First-principles data

With r2SCAN meta-GGA, we obtain for C4Cr5O4V3 (space group Cm) (remark: doubtful) an E_form of -1.06 eV atom⁻¹. Calculations on Eu2S3Se (space group Imm2) with r2SCAN meta-GGA (remark: doubtful: it includes the strain energy of another functional's geometry) yield an E_form of -1.61 eV atom⁻¹. Calculations on Cr2Pd5Pt (space group I4/mmm) with MACE-MPA-0 (machine-learned potential) (remark: not the ground state) yield an E_form of -0.12 eV atom⁻¹. Calculations on Hf2N5VZr2 (space group C2/m) with HSE06 hybrid DFT (remark: doubtful: it includes the strain energy of another functional's geometry) yield an E_form of -1.72 eV atom⁻¹. Calculations on Cd3HgS2SeTe (space group Amm2) with PET-OMat-S (machine-learned potential) yield an E_form of -0.45 eV atom⁻¹. With MACE-MPA-0 (machine-learned potential), we obtain for Al4As5Sc2Se (space group C2) an E_form of -0.60 eV atom⁻¹. With DFT (PBEsol), we obtain for Ir3Pt4RhSc4Zn4 (space group P-43m) an E_form of -0.78 eV atom⁻¹. Calculations on Al3Rh (space group P63/mmc) with PET-OMAD-S (machine-learned potential) yield an E_form of -0.63 eV atom⁻¹. With OFR2, we obtain for Hf2MgZr (space group P4mm) (remark: doubtful: it includes the strain energy of another functional's geometry) an E_form of 0.02 eV atom⁻¹. With vdW-DF3-opt1, we obtain for Ag2CuNTe4 (space group P-421m) an E_form of 0.34 eV atom⁻¹. With MS-B86bl, we obtain for AgCl6Rb2Rh (space group Fm-3m) (remark: doubtful: it includes the strain energy of another functional's geometry) an E_form of -1.08 eV atom⁻¹. With DFT (PBEsol), we obtain for Co4Cu2NiRu (space group Immm) an E_form of 0.18 eV atom⁻¹. With HSE06 hybrid DFT, we obtain for NbW (space group Amm2) (remark: doubtful: it includes the strain energy of another functional's geometry) an E_form of -0.04 eV atom⁻¹. Calculations on AlCo2Si (space group Fm-3m) with HSE06 hybrid DFT (remark: doubtful: it includes the strain energy of another functional's geometry) yield an E_form of -0.51 eV atom⁻¹. Calculations on AlAs5Ga2In2 (space group I-4m2) with vdW-DF3-opt1 (remark: doubtful: it includes the strain energy of another functional's geometry) yield an E_form of -0.28 eV atom⁻¹. With r2SCAN meta-GGA, we obtain for Co4Ni (space group I4/m) (remark: doubtful: it includes the strain energy of another functional's geometry) an E_form of 0.00 eV atom⁻¹. Calculations on ClI3In2RbTl (space group Pm) with HSE06 hybrid DFT yield an E_form of -0.97 eV atom⁻¹. Calculations on RhPtPd2Ga2 (space group Pmc21) with PET-MAD-S 1.6 (machine-learned potential) yield an E_form of -0.62 eV atom⁻¹. Calculations on In4Si (space group P-1) with DFT (PBEsol) yield an E_form of 0.15 eV atom⁻¹. Calculations on AlGa2InSe6 (space group C2/c) with DFT-LDA (remark: doubtful: it includes the strain energy of another functional's geometry) yield an E_form of -0.59 eV atom⁻¹. With r2SCAN meta-GGA, we obtain for CoMnNi8Pt4 (space group P-1) an E_form of -0.12 eV atom⁻¹. Calculations on Al2O9SnSr3 (space group P-3m1) with HSE06 hybrid DFT yield an E_form of -2.41 eV atom⁻¹. Calculations on MoN4Nb3 (space group Amm2) with SOGGA (remark: doubtful: it includes the strain energy of another functional's geometry) yield an E_form of -1.18 eV atom⁻¹. With DFT-LDA, we obtain for Cs2NaLaBr2Cl4 (space group I4/mmm) an E_form of -2.26 eV atom⁻¹. Calculations on Al3Hf3Ir2Rh (space group P-62m) with MS-PBEl (remark: doubtful: it includes the strain energy of another functional's geometry) yield an E_form of -0.95 eV atom⁻¹. With HSE06 hybrid DFT, we obtain for TiAu4 (space group I4/m) (remark: doubtful: it includes the strain energy of another functional's geometry) an E_form of -0.27 eV atom⁻¹. With r2SCAN meta-GGA, we obtain for Cu4GaTe5 (space group R3m) an E_form of -0.15 eV atom⁻¹. With TPSS, we obtain for Al6AsSb5 (space group C2) (remark: doubtful: it includes the strain energy of another functional's geometry) an E_form of -0.18 eV atom⁻¹. Calculations on scandium monogermanide (space group I41/amd) with AM05 (remark: doubtful: it includes the strain energy of another functional's geometry) yield an E_form of -0.88 eV atom⁻¹. With MACE-MPA-0 (machine-learned potential), we obtain for Mn4FeAl5 (space group P4/mmm) an E_form of -0.31 eV atom⁻¹. Calculations on Mo5Ta4Ti (space group P4/mmm) with optPBE-vdW (remark: doubtful: it includes the strain energy of another functional's geometry) yield an E_form of -0.15 eV atom⁻¹. With optB88-vdW, we obtain for Ca4GeSe5 (space group I4) (remark: doubtful: it includes the strain energy of another functional's geometry) an E_form of -1.88 eV atom⁻¹.